When Vac_In⁰ in monoclinic ordered In₀.₅Al₀.₅N (Cm) (biaxial ε_∥ = +1%, (101̄0) plane in the ordered lattice's basis, cell size 32 atoms) is calculated with DFT (PBEsol), the computed widest gap near the Fermi level is 0.471 eV and the computed gap between filled and empty levels is 0.092 eV. As measured, In0.5Al0.5N (alloy, wurtzite, P63mc) has an optical gap of 2.56 eV (film, sputtered on sapphire, degenerate n-type 10^20-10^21 cm-3, Burstein-Moss shifted).

We ran DFT (PBE) on In_Zr in reidite (O₄SiZr) (I4₁/a) (12.5% In doping) (remark: doubtful: the moment doesn't fit the electron count, so bands are partly filled on this k-mesh) and found that its net spin moment of the cell is 0.555 μB and its largest spin moment on one atom is 0.031 μB.

We ran DFT (PBE) on Vac_Si⁰ (site 1 of 2) in monoclinic ordered Ge₀.₂₅Si₀.₇₅O₂ (P2/m) (48-atom supercell, elemental reference states) and found that its formation energy is 13.57 eV.

When the (100) surface of anti-ThCr2Si2-type BiLa₂O₂ (t_film = 8.2 Å) is calculated with DFT (PBE), the surface energy is 0.75 J/m².

When monoclinic Ge₃N₈SiSn₂ (Pm) is calculated with PET-MAD-S 1.6 (machine-learned potential), the longitudinal speed of sound in a polycrystal is 6.293 km/s, the transverse speed of sound in a polycrystal is 3.410 km/s and the elastic Debye temperature is 479.6 K.

When defect chalcopyrite CdGa₂Te₄ is calculated with DFT (r2SCAN), the computed widest gap near the Fermi level is 1.475 eV and the computed gap between filled and empty levels is 1.475 eV.

When a neutral Sn-on-Ge antisite (site 6 of 6) in SnGe6Si3 (R3m) (30-atom cell, from the pure elements) is calculated with DFT (PBE) (remark: doubtful: it relaxed to a cell whose proportions differ from the given one's by over 8%), the formation energy is 0.25 eV.

We ran DFT (r2SCAN) on a 2D sheet of S₇SeSn₃Ti and found that its lattice constant a is 7.300 Å, its lattice constant b is 12.66 Å and its height between the outermost atoms is 3.031 Å.

We ran SevenNet-l3i5 (machine-learned potential) on LaH2F (P6/mmm) and found that its volume is 16.7 Å³ per atom.

We ran DFT (PBEsol) on the (110) surface of tetragonal MgPb (P4/mmm) (t_film = 7.8 Å) (remark: doubtful: it includes the strain energy of another functional's geometry) and found that its surface energy is 0.53 J/m².

We ran RPBE on Vac_Ti⁰ in trigonal HfN₆Ti₂Zr₃ (P3̄m1) (48-atom host supercell) and found that its density of states within about 0.4 eV of the Fermi level is 0.319 states/eV per atom.

We ran DFT (PBE) on the (112̄0) surface of trigonal Al₃As₂Sb (P3m1) (t_film = 4.1 Å) (remark: doubtful: it includes the strain energy of another functional's geometry) and found that its surface energy is 0.52 J/m².

We ran WC on the (010) surface of orthorhombic Ge₂PdPt (Pmc2₁) (t_film = 6.3 Å) and found that its work function is 4.84 eV.

When a neutral N interstitial in Cu (Fm-3m) (27-atom cell, from the pure elements) is calculated with DFT (PBEsol) (remark: doubtful), the formation energy is 1.91 eV.

We ran PBE+D3(BJ) on a 2D sheet of tetragonal OSn (3-layer slab) and found that its ionization energy is 4.28 eV. Experimentally, OSn (P4/nmm) has an ionisation energy of 4.65 eV (film, p-type, measured in air, photoelectron spectroscopy in air).

We ran DFT (PBE) on Vac_N⁰ (site 4 of 4) in monoclinic CHfN₄Zr₄ (Cm) (30-atom supercell, elemental reference states) and found that its formation energy is 3.18 eV.

When a neutral Si vacancy (site 2 of 3) in ZrTi3Si3Ge (Pm) (32-atom cell, from the pure elements) is calculated with DFT (r2SCAN) (remark: doubtful: it includes the strain energy of another functional's geometry), the formation energy is 2.32 eV.

When rhombohedral AlGa₂InO₆ (R3) is calculated with DFT (LDA) (remark: doubtful: it includes the strain energy of another functional's geometry), the energy of mixing from GaAlO3 and GaInO3 in the R-3 structure is 22.52 meV/atom.

When Rh_Cu⁰ (site 1 of 2) in hexagonal Cu₆IrRh (P6̄m2) (24-atom host supercell) is calculated with DFT (PBEsol), the density of states within about 0.4 eV of the Fermi level is 0.896 states/eV per atom.

When the (010) surface of monoclinic NbO₄Y (P2/c) (t_film = 10.8 Å) is calculated with DFT (r2SCAN), the computed band gap is 3.62 eV. In the lab, bulk NbO4Y (C2/c) shows an optical gap of 4.4 eV (luminescence excitation spectrum).

When Oᵢ⁰ in monoclinic ordered In₀.₈Ga₀.₂As (Cm) (30-atom supercell, elemental reference states) is calculated with DFT (r2SCAN) (remark: doubtful: it includes the strain energy of another functional's geometry), the formation energy is -1.15 eV.

When the (112̄0) surface of rhombohedral O₂SrZr (R3m) (t_film = 5.4 Å) is calculated with DFT (PBEsol), the electron affinity is 2.71 eV.

When Vac_Bi⁰ in tetragonal BiCuOSe (P4/nmm) (32-atom supercell, elemental reference states) is calculated with DFT (LDA) (remark: doubtful), the formation energy is 1.72 eV.

We ran DFT (LDA) on the (010) surface of orthorhombic GdGe₂Y (Amm2) (t_film = 4.3 Å) and found that its work function is 3.82 eV.